elementary step Al(N(CH3)2)(CH3O)* → N(CH3)2* + Al(CH3O)* on Al3Ta(110) with Al termination by harmonic transition-state theory on r2SCAN+rVV10//rev-vdW-DF2 (remark: the same calculation in rev-vdW-DF2 missed its lab check on barriers) -> log10 k_fwd (s⁻¹) at 200 °C 1.7, log10 k_fwd (s⁻¹) at 300 °C 3.8, log10 k_fwd (s⁻¹) at 400 °C 5.2, log10 of the reverse rate constant in s⁻¹ at 300 °C, per site at unit coverages 8.8
surface reaction CH3C(C)C(CH)CH3_ads → CH3C(C)C(C)CH3_ads + H_ads on single-crystal Ru(10-11) by harmonic transition-state theory on rev-vdW-DF2 (remark: this method missed its lab check on barriers) -> log10 k_fwd (s⁻¹) at 200 °C 9.8, log10 k_fwd (s⁻¹) at 300 °C 10.4, log10 k_fwd (s⁻¹) at 400 °C 10.9, log10 of the reverse rate constant in s⁻¹ at 300 °C, per site at unit coverages 4.9
the reaction Ti(cyclo[CCHCHCHCHCH])* → Ti* + cyclo[CCHCHCHCHCH]* on Al-terminated Al3Ti(110) by harmonic transition-state theory on RPBE//rev-vdW-DF2 (remark: the saddle has no imaginary mode on a rigid slab; the program warned about an electronic state) -> log10 k_fwd (s⁻¹) at 200 °C -3.7, log10 k_fwd (s⁻¹) at 300 °C -0.7, log10 k_fwd (s⁻¹) at 400 °C 1.5, log10 of the reverse rate constant in s⁻¹ at 300 °C, per site at unit coverages 9.1
surface reaction NH3* + F* → NH2* + HF* on the Si-terminated NiSi2(111) surface by harmonic transition-state theory on optB88-vdW//rev-vdW-DF2 (remark: the same calculation in rev-vdW-DF2 missed its lab check on barriers; no saddle was found on the path) -> log10 of the forward rate constant in s⁻¹ at 200 °C, per site at unit coverages 1.6, log10 of the forward rate constant in s⁻¹ at 300 °C, per site at unit coverages 4.0, log10 of the forward rate constant in s⁻¹ at 400 °C, per site at unit coverages 5.7
dissociation of cyclo[C(CH2CH3)CH2CH2CH2CH2]* into cyclo[C(CH2CH3)CH2CH2CH2CH]* and H* on the Ni-terminated (100) slab of δ-Ni2Si (b < a < c) by harmonic transition-state theory on r2SCAN+rVV10//rev-vdW-DF2 (remark: the same calculation in rev-vdW-DF2 missed its lab check on barriers) -> log10 k_fwd (s⁻¹) at 200 °C 13.0, log10 k_fwd (s⁻¹) at 300 °C 13.1, log10 k_fwd (s⁻¹) at 400 °C 13.1, log10 of the reverse rate constant in s⁻¹ at 300 °C, per site at unit coverages 8.9
SiH3I* → SiH3* + I* on Si-terminated C54-TiSi2(111) (15.4 preadsorbed Si/nm²), 1.36 nm² cell by harmonic transition-state theory on r2SCAN+rVV10//rev-vdW-DF2 (remark: the same calculation in rev-vdW-DF2 missed its lab check on clean surfaces' barriers; the surface itself rearranges; the layer is metastable) -> log10 k_fwd (s⁻¹) at 200 °C 8.1, log10 k_fwd (s⁻¹) at 300 °C 8.8, log10 k_fwd (s⁻¹) at 400 °C 9.3, log10 of the reaction probability per incident gas molecule at 300 °C -2.9
reaction Mo(CH2CHCH2)Cp(CO)2* → Mo(CH2CHCH2)(CO)2* + (Cp)* on Mo(110) precovered with 11.4 H per nm², 1.75 nm² cell by harmonic transition-state theory on r2SCAN+rVV10//rev-vdW-DF2 (remark: the same calculation in rev-vdW-DF2 missed its lab check on clean surfaces' barriers; an adsorbed state may be short-lived; a lower path may have been missed; only an estimate, as no saddle converged; may be too fast, as any rise to the separated fragments isn't counted; DFT didn't follow the whole path) -> log10 k_fwd (s⁻¹) at 200 °C -24.9, log10 k_fwd (s⁻¹) at 300 °C -18.1, log10 k_fwd (s⁻¹) at 400 °C -13.3
the reaction N2H4* → NH2NH* + H* on Rh(211) by harmonic transition-state theory on r2SCAN+rVV10//rev-vdW-DF2 (remark: the same calculation in rev-vdW-DF2 missed its lab check on barriers; the slab's lower magnetic state isn't used) -> log10 k_fwd (s⁻¹) at 200 °C 7.1, log10 k_fwd (s⁻¹) at 300 °C 8.1, log10 k_fwd (s⁻¹) at 400 °C 8.9, log10 of the reverse rate constant in s⁻¹ at 300 °C, per site at unit coverages 3.4, log10 of the reaction probability per incident gas molecule at 300 °C 0.0
surface step Nb(CH2)(ads) → Nb(ads) + CH2(ads) on NbSi2(10-12) with Si termination by harmonic transition-state theory on optB88-vdW//rev-vdW-DF2 (remark: the same calculation in rev-vdW-DF2 missed its lab check on barriers) -> log10 k_fwd (s⁻¹) at 200 °C 5.2, log10 k_fwd (s⁻¹) at 300 °C 6.6, log10 k_fwd (s⁻¹) at 400 °C 7.5
cyclo[CH(O)CHCHCHCHCH](ad) → C6H6(ad) + O(ad) on iridium (211) by harmonic transition-state theory on RPBE//rev-vdW-DF2 -> log10 k_fwd (s⁻¹) at 200 °C 1.1, log10 k_fwd (s⁻¹) at 300 °C 3.2, log10 k_fwd (s⁻¹) at 400 °C 4.6, log10 of the reverse rate constant in s⁻¹ at 300 °C, per site at unit coverages -7.2
surface reaction SiH2OC(CH3)(CHC(CH3)(O))(ads) → SiHOC(CH3)(CHC(CH3)(O))(ads) + H(ads) on MnP-type RhSi(011) with Si termination (lattice parameters b < a < c) by harmonic transition-state theory on RPBE//rev-vdW-DF2 -> log10 k_fwd (s⁻¹) at 200 °C 12.2, log10 k_fwd (s⁻¹) at 300 °C 12.4, log10 k_fwd (s⁻¹) at 400 °C 12.6, log10 of the reverse rate constant in s⁻¹ at 300 °C, per site at unit coverages 9.9
reaction TiHCpCl2* → TiCpCl2* + H* on Al-terminated γ-TiAl(110) by harmonic transition-state theory on optB88-vdW//rev-vdW-DF2 (remark: the same calculation in rev-vdW-DF2 missed its lab check on barriers; no saddle was found on the path) -> log10 k_fwd (s⁻¹) at 200 °C 12.9, log10 k_fwd (s⁻¹) at 300 °C 13.0, log10 k_fwd (s⁻¹) at 400 °C 13.1, log10 of the reverse rate constant in s⁻¹ at 300 °C, per site at unit coverages 11.1
the reaction CH2* → CH* + H* on Mo/N-terminated β-Mo2N(001) by harmonic transition-state theory on rev-vdW-DF2 (remark: this method missed its lab check on barriers) -> log10 k_fwd (s⁻¹) at 200 °C 12.5, log10 k_fwd (s⁻¹) at 300 °C 12.6, log10 k_fwd (s⁻¹) at 400 °C 12.6, log10 of the reverse rate constant in s⁻¹ at 300 °C, per site at unit coverages 6.6
reaction P2* → 2 P* on Al-terminated θ-CuAl2(001) by harmonic transition-state theory on optB88-vdW//rev-vdW-DF2 (remark: the same calculation in rev-vdW-DF2 missed its lab check on barriers; the surface itself rearranges) -> log10 k_fwd (s⁻¹) at 200 °C 9.6, log10 k_fwd (s⁻¹) at 300 °C 10.1, log10 k_fwd (s⁻¹) at 400 °C 10.5
decomposition SiCl3CH2CHCH2* → SiCl2CH2CHCH2* + Cl* over Si-terminated IrSi(011), indexed with b < a < c by harmonic transition-state theory on optB88-vdW//rev-vdW-DF2 (remark: the same calculation in rev-vdW-DF2 missed its lab check on barriers) -> log10 k_fwd (s⁻¹) at 200 °C 1.7, log10 k_fwd (s⁻¹) at 300 °C 3.6, log10 k_fwd (s⁻¹) at 400 °C 4.8, log10 of the reverse rate constant in s⁻¹ at 300 °C, per site at unit coverages -9.4, log10 of the reaction probability per incident gas molecule at 300 °C -4.8
reaction W(CH3NCH2)(N(CH3)2)* → W(N(CH3)2)* + CH3NCH2* on W(110) by harmonic transition-state theory on rev-vdW-DF2 (remark: this method missed its lab check on barriers) -> log10 k_fwd (s⁻¹) at 200 °C 1.0, log10 k_fwd (s⁻¹) at 300 °C 3.1, log10 k_fwd (s⁻¹) at 400 °C 4.7, log10 of the reverse rate constant in s⁻¹ at 300 °C, per site at unit coverages 8.1